formula; space group; case; functional; ionization potential (IP) [eV]
tetragonal Cs2VOF5(100); I4mm, no. 107; film thickness 6.2 Å; PBEsol; 7.55